cubic LaAlO3 in Pm-3m, +2% biaxial strain in the (111) plane, other dimensions held by PBE → mean distance to the nearest neighbour 2.092 Å, shortest distance from La to its first shell of neighbours 2.719 Å, longest distance from La to its first shell of neighbours 2.755 Å
CdHgTe2 in P-4m2 by Stillinger-Weber (force field) → shear modulus (Hill average) 17.07 GPa, Young's modulus (Hill average) 45.15 GPa, elastic constant C11 67.40 GPa, elastic constant C12 26.28 GPa, elastic constant C13 33.76 GPa, elastic constant C33 59.78 GPa
ThCN in #12, +1% biaxial strain in the (100) plane by PBEsol (remark: doubtful: the cell isn't fully relaxed) → energy relative to the unstrained cell 0.856 meV/atom, mean in-plane stress, positive in tension 0.952 GPa
AlYN₂ in #123 by LAK → hole mass (harmonic mean over directions) 0.297 m_e
Mn₂Ti Laves phase, +1.5% uniaxial strain along [1-100] by PBE → theoretical band gap 0.00 eV
Rb₃As₅O₉ in #157 by MACE-MPA-0 (machine-learned potential) → formation energy -1.57 eV/atom
Al₃Ag in #123 by PW91 → density of states within about 0.2 eV of the Fermi level 0.362 states/eV per atom
Mn₃Se₂ in #99 by PET-OMat-S (machine-learned potential) → volume 16.6 Å³/atom